IrSnTe4 (space group No. 12) was studied in r2SCAN, where its volume equals 28.6 Å³/atom. MoPd3 (space group No. 25) was studied in PBEsol, where its volume equals 14.6 Å³/atom. Within PET-OMAD-S (machine-learned potential), CaMgZnAl (space group No. 216) (at 1.5 GPa) is found to have a volume of 20.0 Å³/atom. Within r2SCAN+D3(BJ), YLuO3 (space group No. 62) (remark: without LO-TO splitting) is found to have a top optical phonon of 663 cm-1. Mg2NH (space group R-3m) was studied in GW (G0W0 from HSE06), where its theoretical band gap equals 2.63 eV. VZr2S6 (space group No. 162) was studied in rVV10, where its volume equals 21.3 Å³/atom. Within PBEsol, Pb6CdTe7 (space group I4/mmm) (remark: doubtful) is found to have a mean electronic relative permittivity of 30.25 and a long-wavelength refractive index (mean over directions) of 5.500. Within r2SCAN, Ga5Al2P3Sb4 (space group R3m) (-3% biaxial strain in the (0001) plane) is found to have a volume of 24.0 Å³/atom. Within r2SCAN, Hf5Zn (space group No. 189) is found to have a volume of 21.0 Å³/atom. BiAlO2S (space group No. 99) was studied in RPA@r2SCAN, where its energy of formation equals -1.90 eV/atom. Within SevenNet-0 (machine-learned potential), Ti5NbC3 (space group No. 157) is found to have a volume of 13.4 Å³/atom. TiCoPtAl (space group No. 119) was studied in PET-OMat-S (machine-learned potential), where its bulk modulus equals 180 GPa.